stibnite Sb2S3: theory against experiment

Static dielectric constant
- calculated, LDA: 77.5
- calculated, r2SCAN+D3: 68.1
- calculated, PBE0: 80.6
- calculated, r²SCAN: 59.9
- calculated, r2SCAN and r2SCAN+rVV10: 67.8
- calculated, r2SCAN+rVV10: 67.8
- calculated, PBE: 56.4
- calculated, PBEsol: 70.6
- calculated, revPBE+D3: 79.2
- calculated, r2SCAN+D4: 66.3
- calculated, HSE06: 68
- calculated, PBE+D3: 74.8
- experiment: 15 (in the basal plane)
- experiment: 180 (stibnite, along c, 298 K, at 1 kHz)

Electronic dielectric constant
- calculated, r2SCAN+rVV10 and r2SCAN: 11.14
- calculated, r2SCAN and r2SCAN+rVV10: 11.2
- calculated, PBE0: 8.71
- calculated, r²SCAN: 11.17
- calculated, LDA: 16.5
- calculated, r2SCAN+rVV10 with independent particles and HSE06's gap, on the r2SCAN+rVV10 structure: 11.4
- calculated, HSE06: 8.98
- calculated, r2SCAN0: 8.31
- calculated, PBEsol: 14.9
- calculated, PBE: 11
- calculated, PBE+D3: 14.8
- calculated, r2SCAN, on the r2SCAN+D4 structure: 10.9
- calculated, r2SCAN+rVV10 with independent particles and G0W0's gap, on the r2SCAN+rVV10 structure: 11.2
- calculated, r2SCAN, on the r2SCAN+rVV10 structure: 11.2
- experiment: 9.5 (along c, 320 K, infrared reflectance)
- experiment: 7.2 (orthorhombic, in the basal plane)

Formation energy
- calculated, PBEsol: -0.297 eV/atom
- calculated, PBE+D3: -0.322 eV/atom
- calculated, r²SCAN: -0.306 eV/atom
- calculated, rev-vdW-DF2: -0.394 eV/atom
- calculated, LDA: -0.311 eV/atom
- calculated, MACE-MPA-0 (a learned potential that was trained on PBE), at its own relaxed structure and not DFT's: -0.257 eV/atom
- calculated, PBE0: -0.265 eV/atom
- calculated, MS2: -0.289 eV/atom
- calculated, PET-MAD (a learned potential that was trained on r2SCAN), at its own relaxed structure and not DFT's: -0.291 eV/atom
- calculated, r2SCAN-L: -0.311 eV/atom
- calculated, PET-OMat (a learned potential that was trained on PBE), at its own relaxed structure and not DFT's: -0.246 eV/atom
- calculated, SCAN: -0.253 eV/atom
- calculated, HSE06: -0.26 eV/atom
- calculated, PBE: -0.264 eV/atom
- experiment: -157.7 kJ/mol, or -0.3269 eV/atom (formation enthalpy, 298 K)
- experiment: -36 kcal/mol, or -0.312 eV/atom (formation enthalpy, 298 K)
- experiment: -158 kJ/mol, or -0.328 eV/atom (formation enthalpy, orthorhombic)